Computed values

PdIn2F5 in P4/mmm (+2% biaxial strain in the (001) plane) was studied in LAK, where its near-Fermi-level density of states (DOS, window half-width ≈ 0.2 eV) equals 0.066 states/eV per atom.
SrTiH$_{4}$ in R$\bar{3}$m was studied in HSE, where its near-Fermi-level density of states (DOS, window half-width ≈ 0.2 eV) equals 0.189 states/eV per atom, its Hill shear modulus equals 44.05 GPa, its E$_{Hill}$ equals 110.1 GPa, its single-crystal elastic constant C11 equals 116.5 GPa, its single-crystal elastic constant C12 equals 46.35 GPa and its single-crystal elastic constant C13 equals 40.34 GPa.
ordered Sr$_{0.5}$Ca$_{0.5}$P$_{2}$ in C2 (at 2 GPa) was studied in r²SCAN (remark: doubtful: the k-mesh, or the interpolation on it, may be too coarse), where its near-Fermi-level density of states (DOS, window half-width ≈ 0.2 eV) equals 0.237 states/eV per atom.
Within vdW-DF3-opt1, KNi$_{2}$Se$_{2}$ in I4/mmm is found to have a near-Fermi-level density of states (DOS, window half-width ≈ 0.2 eV) of 1.088 states/eV per atom.
Within HSE, hexagonal FeGe is found to have a near-Fermi-level density of states (DOS, window half-width ≈ 0.2 eV) of 0.302 states/eV per atom, a DOS spin polarization near E$_{F}$ of -8.52 %, a Hill shear modulus of 60.66 GPa, an E$_{Hill}$ of 148.2 GPa, a single-crystal elastic constant C11 of 201.0 GPa and a single-crystal elastic constant C12 of 53.17 GPa.
V$_{2}$Pt$_{3}$Zn in P4/mmm (+1.6% biaxial strain in the (110) plane) was studied in r²SCAN, where its near-Fermi-level density of states (DOS, window half-width ≈ 0.2 eV) equals 0.560 states/eV per atom, its ΔE vs. the undeformed cell equals 6.609 meV atom⁻¹ and its ⟨σ$_{∥}$⟩ (tension positive) equals 4.527 GPa.
Sc$_{4}$C$_{2}$SbAs in P$\bar{6}$m2 was studied in vdW-DF3-opt2, where its near-Fermi-level density of states (DOS, window half-width ≈ 0.2 eV) equals 0.301 states/eV per atom.
Zr$_{2}$S in P6$_{3}$/mmc (at 2.5 GPa) was studied in GGA-PBEsol, where its near-Fermi-level density of states (DOS, window half-width ≈ 0.2 eV) equals 0.435 states/eV per atom.
Within r2SCAN+rVV10, W in Fd$\bar{3}$m (+2.25% biaxial strain in the (001) plane, other dimensions held) is found to have a near-Fermi-level density of states (DOS, window half-width ≈ 0.2 eV) of 1.405 states/eV per atom.
T′-La$_{2}$CuO$_{4}$ in I4/mmm was studied in r²SCAN, where its near-Fermi-level density of states (DOS, window half-width ≈ 0.2 eV) equals 0.108 states/eV per atom.
CaPdAgSi2 in I-4m2 was studied in rMS-RPBEl, where its near-Fermi-level density of states (DOS, window half-width ≈ 0.2 eV) equals 0.423 states/eV per atom.
PbBiTe$_{3}$ in P2$_{1}$/m (on the lattice of GeBiTe3) was studied in DFT-LDA, where its near-Fermi-level density of states (DOS, window half-width ≈ 0.2 eV) equals 0.495 states/eV per atom.
HfMoNb in P3m1 was studied in GGA-PBEsol, where its near-Fermi-level density of states (DOS, window half-width ≈ 0.2 eV) equals 1.035 states/eV per atom, its average band velocity magnitude at E$_{F}$ equals 3.882 10⁵ m/s, its Hill shear modulus equals 42.14 GPa, its E$_{Hill}$ equals 117.0 GPa, its energy difference ΔE with respect to the P4/nmm phase equals 35.06 meV atom⁻¹ and its ν$_{VRH}$ equals 0.388.
A15 Cr$_{3}$Ge (-1% uniaxial strain along [111]) was studied in mBEEF, where its near-Fermi-level density of states (DOS, window half-width ≈ 0.2 eV) equals 0.697 states/eV per atom, its ΔE vs. the undeformed cell equals 1.280 meV atom⁻¹ and its σ$_{uniaxial}$ (tensile > 0) equals -3.433 GPa.
Within HSE, beta-Nb$_{2}$C is found to have a near-Fermi-level density of states (DOS, window half-width ≈ 0.2 eV) of 0.295 states/eV per atom.
Within HSE03, Ti$_{2}$WCo$_{3}$AlGe$_{2}$ in Pm is found to have a near-Fermi-level density of states (DOS, window half-width ≈ 0.2 eV) of 0.338 states/eV per atom, a DOS spin polarization near E$_{F}$ of 4.75 % and a highest spin magnetic moment among all atomic sites of 1.673 Bohr magnetons.